Crystal & Method & Remark & Thermochemical threshold at 0 K [eV] \\
\hline
gas-phase ion-pair formation e⁻ + ZnEt(NHMe) → ZnEt⁻ + NHMe⁺ (rearranged) + e⁻ & ωB97M-V//ωB97X-D3(BJ) & not checked against measurements & 8.35 \\
dissociation of an isolated TaCl$_3$ molecule into TaCl$_2$ and Cl⁻ upon capture of a free electron & r2SCAN-D4//ωB97X-D3(BJ) & not checked against measurements; a ground state's spin is unsure & 1.34 \\
electron-impact ion-pair formation of Hf⁺ and O⁻ from gas-phase HfO & B2GP-PLYP-D3(BJ)//ωB97X-D3(BJ) & not checked against measurements; includes a large, rough spin-orbit shift; an atom's spin-orbit lowering may be too small & 13.60 \\
gas-phase electron-impact dissociative ionization HfCl(NH$_3$) + e⁻ → NH$_3$⁺ + HfCl + 2e⁻ & PBE0-D3(BJ)//ωB97X-D3(BJ) & not checked against measurements & 11.16 \\
gas-phase dissociative ionization e⁻ + ZnMe(OSiH3) → ZnMe + SiH3O⁺ (rearranged) + 2 e⁻ & CCSD(T)//ωB97X-D3(BJ) & not checked against measurements & 11.05 \\
gas-phase dissociative electron attachment e⁻ + AlMe2(NMe2) → AlMe2⁻ + NMe2 & CCSD(T)//ωB97X-D3(BJ) & not checked against measurements & 3.17 \\
the gas-phase dissociative electron attachment e⁻ + TiCl(OH)2 → TiCl(OH)⁻ + OH & B2GP-PLYP-D3(BJ)//ωB97X-D3(BJ) & not checked against measurements; spin-contaminated & 4.32 \\
the gas-phase dissociative ionization e⁻ + Li(OH) → Li + OH⁺ + 2 e⁻ & ωB97M-V//ωB97X-D3(BJ) & not checked against measurements & 17.36 \\